First-principles data

[r2SCAN] YbPd₂SiP (space group I4mm): formation energy = -0.98 eV per atom
[r2SCAN] Ti2NbP2 (space group P4/mbm): formation energy = -1.11 eV per atom
[r2SCAN+rVV10] Nb₃Te₅ (space group P1): formation energy = -0.51 eV per atom
[r2SCAN] Rb₄MgCdSn₂ (space group C2/m): formation energy = -0.26 eV per atom
[r2SCAN] YZrFe4Si4 (space group P4/mmm): formation energy = -0.56 eV per atom
[r2SCAN] PdAu₆Al (space group Amm2): formation energy = -0.19 eV per atom
[r2SCAN] BaSrAg₂H₆ (space group C2/c): formation energy = -0.33 eV per atom
[r2SCAN] KHg₂ (space group Imma): formation energy = -0.30 eV per atom [measured: formation enthalpy = -20 kcal/mol (298 K)]
[r2SCAN+rVV10] Cs₂SrGeCl₆ (space group Fm-3m): formation energy = -2.11 eV per atom
[r2SCAN+rVV10] EuCuBi (space group P6₃/mmc): formation energy = -0.63 eV per atom
[r2SCAN+U+rVV10] RbMnPdCl₆ (space group Cm): formation energy = -1.33 eV per atom
[r2SCAN+rVV10] SrLaAuTe2Se (space group Cmcm): formation energy = -1.55 eV per atom
[r2SCAN+rVV10] C8H8CdN6S2 (space group P21/c): formation energy = -0.05 eV per atom
[r2SCAN] ThRhSiH (space group P4/nmm): formation energy = -0.96 eV per atom
[r2SCAN+rVV10] Rb₂Ce₃S₆ (space group C2/m): formation energy = -2.10 eV per atom
[r2SCAN+rVV10] BaPdAgSb2 (space group P4/nmm): formation energy = -0.76 eV per atom